Calculated properties

| crystal | symmetry | method | result |
|---|---|---|---|
| BaLa2Mn2O7 | I4/mmm | r2SCAN+U | plasma energy 2.23 eV; root mean square (RMS) electron velocity on the Fermi surface 5.63 ×10⁵ m/s; ρλ 57.8 ×10⁻¹⁶ Ω m²; lowest Drude plasma frequency 0.27 eV; largest principal plasma frequency 2.73 eV; electrical resistivity times electron mean free path (ρ·λ) for transport along the best axis 38.9 ×10⁻¹⁶ Ω m² |
| Mg₂UNb₃N₆ | #12 | r²SCAN | net magnetization 0.0 μB per atom |
| TiV6W | Amm2 | r²SCAN | G 55.4 GPa; elastic modulus 149 GPa; lateral contraction ratio ν 0.34; ρ 7.80 g/cm³; bulk modulus B 157 GPa; universal anisotropy 0.11 |
| C30H26CuN4O4 | P-1 | r2SCAN+rVV10 | formation enthalpy -0.2 eV per atom |
| GdTcRhSi₂ | #119 | r²SCAN | reflectance at 450 nm 45 %; reflectance at 550 nm 48 %; reflectance at 633 nm 53 %; reflectance at 650 nm 52 % |
| C₃₀H₂₂ | #2 | r2SCAN+rVV10 | hole effective mass along a direction 5° from [1−10] 1.8 m_0; effective mass of holes at 16° to the ab-plane normal 3.5 m_0; hole effective mass along a direction 20° from [110] 33 m_0 |
| Cu₆PS₅Br | #161 | r2SCAN shifted to the HSE06 gap | refractive index for 589 nm light polarised normal to the c axis 2.87; index of refraction along c at a wavelength of 589 nm 2.89 |
| LiH₂PO₂ (lithium hypophosphite) | #12 | r2SCAN+rVV10 | Vzz at the Li nucleus 0.066 ×10²¹ V/m²; ηQ(Li) 0.42; magnitude of the Li quadrupole coupling constant 0.064 MHz; highest pure quadrupole resonance frequency of lithium 0.033 MHz; Vzz at the H nucleus 1.60 ×10²¹ V/m²; ηQ(H) 0.01 |